Simulation summary

single Mo adatom on I-covered Co(0001) (θ_I = 0.25 ML)
functional: RPBE
remark: the adatom is metastable, as it's lower once it enters or rearranges the surface; functionals disagree on its spin; the added element's arrangement is assumed
shortest interatomic distance to Co at the equilibrium adsorption site (lowest in energy): 2.22 Å
height above the topmost atom of the clean surface at the most stable adsorption site: -0.52 Å
net atomic charge from Bader analysis at the most stable site: 0.69 e
absolute Hirshfeld spin moment of the adatom at its most stable site: 0.75 μB